DFT results

Calculations on VTe2 in C2/m with r2SCAN+rVV10 yield a density of states at the Fermi level with spin-orbit coupling of 0.48 per eV per atom.